DFT results

Task: estimate the PBEsol result for a neutral Al vacancy (site 6 of 7) in rhombohedral Al7As5Sb2 (R3m, No. 160) (42-atom supercell, referenced to the pure elements).
Answer: formation energy E_f 1.4 eV

Q: What does r²SCAN+SOC give for a neutral Se vacancy (next to 2 Bi and 1 In) in monoclinic Bi2InSe4I (C2/m, No. 12) (24-atom supercell, referenced to the pure elements) (remark: doubtful: it includes the strain energy of another functional's geometry)?
A: The formation energy E_f is 1.9 eV.

Task: estimate the PBEsol result for a neutral Pd-on-Zn antisite in VPd2Zn (P4/mmm) (32-atom cell, from the pure elements).
Answer: formation energy E_f 0.6 eV

Task: estimate the PBEsol result for a neutral Pt vacancy (11-fold site) in tetragonal Pt5SnP (P4/mmm, No. 123) (28-atom supercell, referenced to the pure elements).
Answer: formation energy E_f 0.7 eV